formula & system & method & remark & initial-state oxygen 1s core-electron binding energy minus its mean value in the film without defects [eV] & initial-state O 1s core-level binding energy shift relative to the same atom in the defect-free structure [eV] \\
\hline
amorphous InGaZnO4 & O atom (bonded to 2 Ga and 1 Zn; 2.32 Å from the defect) at an O vacancy holding one H (charge -1; as H on metal; the missing O was bonded to 3 In and 1 Ga; nearest metals In at 1.6 Å, In at 1.8 Å, In at 2.2 Å, Zn at 3.5 Å and Ga at 3.6 Å) & r²SCAN & not checked against measurements; a learned potential made the glass; metals trap two of the electrons, and in HSE06 such forms are almost never as stable as charge +1; without the cell's charged background, about 0.2 eV higher per unit of positive charge; with the core hole its sign may differ & -0.61 & -0.28 \\